Cu2 S3 Si1 in #36, -2% [100] uniaxial strain | SG4 | energy relative to the unstrained cell 2.190 meV/atom | uniaxial stress, positive in tension -1.942 GPa
Ge1 Na2 Pb1 Se4 in #8, +2.25% (010) biaxial strain | r2SCAN+rVV10+SOC | energy relative to the unstrained cell 1.947 meV/atom | mean in-plane stress, positive in tension 0.557 GPa
ordered Sn0.25Si0.25Ge0.5 in #42, (010) in-plane biaxial strain of +4.5%, no out-of-plane cell relaxation | GFN1-xTB (tight binding) | energy relative to the unstrained cell 45.05 meV/atom | mean in-plane stress, positive in tension 5.386 GPa
cesium calcium cadmium sulfide Cs2CaCd2S4 in #12, -2.4% [100] uniaxial strain | DFT-r2SCAN | energy relative to the unstrained cell 2.274 meV/atom | uniaxial stress, positive in tension -1.055 GPa
In4As2NP in Cm, +2% uniaxial strain along [001] | DFT-HSE06 | energy relative to the unstrained cell 2.078 meV/atom | uniaxial stress, positive in tension 1.575 GPa
calcium lead tin telluride CaPb2SnTe4 in #10, +2.4% uniaxial deformation along [001], cell otherwise fixed | DFT-PBEsol | energy relative to the unstrained cell 4.237 meV/atom | uniaxial stress, positive in tension 1.698 GPa
orthorhombic LaYO3 in Pnma, -1.2% biaxial strain in the (001) plane | DFT-r2SCAN | energy relative to the unstrained cell 3.292 meV/atom | mean in-plane stress, positive in tension -2.918 GPa
rocksaline MgMoN2, +2% uniaxial deformation along [0001], cell otherwise fixed | DFT-r2SCAN | energy relative to the unstrained cell 6.324 meV/atom | uniaxial stress, positive in tension 10.66 GPa
Ruddlesden-Popper Sr2TiO4 in #139, shear strain of +3% between the [100] and [001] directions | rigid-ion Morse (force field) | energy relative to the unstrained cell 1.886 meV/atom | shear stress 1.461 GPa
Au1 P1 S2 in #6, (100) in-plane biaxial strain of +2%, no out-of-plane cell relaxation | r2SCAN+D4 | energy relative to the unstrained cell 7.292 meV/atom | mean in-plane stress, positive in tension 2.518 GPa
ordered MgS0.5Se0.5 in #166, +0.5% (0001) biaxial strain | DFT-r2SCAN | energy relative to the unstrained cell 0.450 meV/atom | mean in-plane stress, positive in tension 0.808 GPa
Al1 B2 P3 in #156, +1.5% uniaxial deformation along [0001], cell otherwise fixed | DFT-PBEsol | energy relative to the unstrained cell 3.035 meV/atom | uniaxial stress, positive in tension 4.471 GPa
8H-ZnS in #186, -2.4% (10-10) biaxial strain | r2SCAN+D3(BJ) | energy relative to the unstrained cell 10.12 meV/atom | mean in-plane stress, positive in tension -3.539 GPa
As3 Ga3 In1 N1 in #6, +1% (010) biaxial strain | SevenNet-0 (machine-learned potential) | energy relative to the unstrained cell 1.114 meV/atom | mean in-plane stress, positive in tension 0.814 GPa
ordered Mg0.75Zn0.25O in #187, +3% uniaxial deformation along [11-20], cell otherwise fixed | PET-OMAD-S (machine-learned potential) | energy relative to the unstrained cell 5.440 meV/atom | uniaxial stress, positive in tension 5.085 GPa
Al, -3.6% uniaxial deformation along [111], cell otherwise fixed | WC (remark: doubtful: the k-mesh, or the interpolation on it, may be too coarse) | energy relative to the unstrained cell 11.88 meV/atom | uniaxial stress, positive in tension -7.277 GPa
hexagonal Gd2O3, shear strain of +1.12% between the [1-100] and [0001] directions | rigid-ion Morse (force field) | energy relative to the unstrained cell 0.335 meV/atom | shear stress 0.646 GPa
B2 N1 P1 in #115, +1.2% (110) biaxial strain | GFN1-xTB (tight binding) | energy relative to the unstrained cell 3.837 meV/atom | mean in-plane stress, positive in tension 5.750 GPa
TaW3Mo4 intermetallic in #47, -1.5% (100) biaxial strain | DFT-HSE06 (remark: doubtful) | energy relative to the unstrained cell 13.49 meV/atom
cesium cadmium thallium chloride CsCdTlCl6 in #149, -0.75% (0001) biaxial strain | rev-vdW-DF2 | energy relative to the unstrained cell 0.327 meV/atom | mean in-plane stress, positive in tension -0.183 GPa
indium sulfide InS in #58, +0.8% (001) biaxial strain | DFT-r2SCAN | energy relative to the unstrained cell 0.790 meV/atom | mean in-plane stress, positive in tension 0.640 GPa
ordered Sn0.125Ge0.125Si0.75 in #6, shear strain of +0.75% between the [100] and [001] directions | CHGNet 0.3.0 (machine-learned potential) | energy relative to the unstrained cell 0.031 meV/atom | shear stress 0.070 GPa
iridium nitride IrN2 in #14, -2.4% [010] uniaxial strain | SevenNet-l3i5 (machine-learned potential) | energy relative to the unstrained cell 8.895 meV/atom | uniaxial stress, positive in tension -12.72 GPa
Cd2 K2 O1 Se2 in #12, -1.5% (010) biaxial strain | SevenNet-0 (machine-learned potential) | energy relative to the unstrained cell 1.621 meV/atom | mean in-plane stress, positive in tension -0.654 GPa